[r2SCAN+rVV10] Mo(110)-(2×1)-O (θ = 1/2, 3-fold hollow sites), surface Mo atom (bonded to 2 H, O and 10 Mo; 1.1 Å below the adsorbate-free surface's top heavy atom) beside the adsorbed product of the step H2 → H* + H* (H2 dissociates at a bond to H), adsorbed at a surface density of 0.89 × 10¹⁴ per cm² (remark: the product may have lower forms): shortest Mo-H bond distance = 1.86 angstrom, d_max(Mo–H) = 2.06 angstrom, d_Mo-O = 2.06 angstrom, min. Mo-Mo bond distance = 2.65 angstrom, largest bond length d(Mo–Mo) = 3.22 angstrom